According to DFT (PBEsol), a sheet of Sn2Ge2Se5S3 (-2.4% biaxial strain in its plane) (remark: doubtful) has an electron affinity (EA) of 5.53 eV.

According to DFT (PBE), an ultrathin sheet of In2TaNbP4I4 (remark: doubtful) has an electron affinity (EA) of 5.16 eV.

At the RPBE level, an ultrathin sheet of indium monobromide shows an electron affinity (EA) of 2.31 eV.

According to DFT (PBE), an ultrathin sheet of GeSb2Se2Te2 (remark: doubtful) has an electron affinity (EA) of 5.56 eV.

According to PBEsol+D3, an ultrathin sheet of gallium monotelluride has an electron affinity (EA) of 3.61 eV.

At the HSE06@PBE level, an ultrathin sheet of ordered GeS0.5Se0.5 shows an electron affinity (EA) of 3.04 eV.

At the DFT (PBE) level, an ultrathin sheet of cadmium diiodide (+4% biaxial strain in its plane) shows an electron affinity (EA) of 4.07 eV.

At the PBE+rVV10L level, an ultrathin sheet of ordered MoS0.5Se1.5 (remark: doubtful) shows an electron affinity (EA) of 3.71 eV.

At the HSE06 hybrid DFT level, an ultrathin sheet of tungsten(IV) sulfide shows an electron affinity (EA) of 3.61 eV.

At the WC level, an ultrathin sheet of GaAsP2 (-0.75% uniaxial strain along a shortest lattice vector) (remark: doubtful) shows an electron affinity (EA) of 5.23 eV.

According to DFT (PBEsol), a sheet of BO2N (+1% uniaxial strain in its plane, at right angles to a shortest lattice vector, other dimensions held) (remark: doubtful) has an electron affinity (EA) of 7.21 eV.

According to WC, an ultrathin sheet of ordered WSe1.5S0.5 (+3% uniaxial strain along a shortest lattice vector, other dimensions held) has an electron affinity (EA) of 4.02 eV.

According to r²SCAN+D3(BJ), an ultrathin sheet of Ga3Se2S (remark: doubtful) has an electron affinity (EA) of 3.50 eV.

At the rVV10 level, an ultrathin sheet of Bi2Al2As3Cl3 (remark: doubtful) shows an electron affinity (EA) of 4.53 eV.

According to DFT (PBEsol), an ultrathin sheet of tin(IV) oxide (-1% uniaxial strain in its plane, at right angles to a shortest lattice vector) has an electron affinity (EA) of 5.54 eV.

At the DFT (PBE) level, an ultrathin sheet of PtSTe (remark: doubtful) shows an electron affinity (EA) of 3.20 eV.